DFT results

ordered Ba₀.₅Sr₀.₅Be₂P₂ (Cmmm)
functional: DFT (r2SCAN)
strongest Raman line above 50 cm⁻¹: 422 cm⁻¹
scattering efficiency of the strongest Raman line above 50 cm⁻¹: 4042.9 10⁻⁹ per cm and steradian
scattering efficiency of all the Raman lines above 50 cm⁻¹, longitudinal ones aside: 8007.5 10⁻⁹ per cm and steradian
share of the strongest Raman line in the spectrum's area: 50 %
highest vibration at Γ, without the longitudinal shift: 579 cm⁻¹

Ca₂Mo₃O₈ (R3m)
functional: DFT (r2SCAN)
strongest Raman line above 50 cm⁻¹: 447 cm⁻¹
scattering efficiency of the strongest Raman line above 50 cm⁻¹: 1366.2 10⁻⁹ per cm and steradian
scattering efficiency of all the Raman lines above 50 cm⁻¹, longitudinal ones aside: 7202.6 10⁻⁹ per cm and steradian
share of the strongest Raman line in the area of all above 50 cm⁻¹, longitudinal ones aside: 19 %
highest vibration at Γ, without the longitudinal shift: 749 cm⁻¹

lithium orthotantalate (Pmn2₁)
functional: DFT (r2SCAN)
strongest Raman line above 50 cm⁻¹: 835 cm⁻¹
scattering efficiency of the strongest Raman line above 50 cm⁻¹: 58.4 10⁻⁹ per cm and steradian
scattering efficiency of all the Raman lines above 50 cm⁻¹, longitudinal ones aside: 168.9 10⁻⁹ per cm and steradian
share of the strongest Raman line in the spectrum's area: 35 %
highest vibration at Γ, without the longitudinal shift: 843 cm⁻¹